First-principles data

[harmonic transition-state theory on rev-vdW-DF2] the reaction SiH3SiHSiH2* → SiH2SiH* + SiH3* on Co/Si-terminated CoSi2(110) (remark: this method missed its lab check on barriers; the saddle is mainly another motion than the bond's breaking): log10 of the forward rate constant in s⁻¹ (200 °C) = 11.6, log10 of the forward rate constant in s⁻¹ (300 °C) = 11.7, log10 of the forward rate constant in s⁻¹ (400 °C) = 11.7, log10 of the backward rate constant in s⁻¹ (300 °C, per site at unit coverages) = 4.2
[harmonic transition-state theory on rev-vdW-DF2] Mo(acac)2* → Mo(CH₃C(O)CHC(CH₂)O)(acac)* + H* on Mo(111), acac: acetylacetonate (remark: this method missed its lab check on barriers): log10 of the forward rate constant in s⁻¹ (200 °C) = 6.4, log10 of the forward rate constant in s⁻¹ (300 °C) = 7.7, log10 of the forward rate constant in s⁻¹ (400 °C) = 8.5, log10 of the backward rate constant in s⁻¹ (300 °C, per site at unit coverages) = 3.8